Task: estimate the DFT (r2SCAN) result for monoclinic NaSbS₂ (Pm).
Answer: electron effective mass 0.16 m₀

Task: estimate the r²SCAN+rVV10 result for tetragonal Cd₇Te₆Br₂ (P-4m2).
Answer: electron effective mass 0.12 m₀

Q: What does r²SCAN+rVV10 give for vacancy-ordered double perovskite Cs₂HfI₆?
A: The electron effective mass is 1.22 m₀.

Task: estimate the r²SCAN+rVV10 result for hexagonal InTeI (P6₃mc).
Answer: electron effective mass 0.18 m₀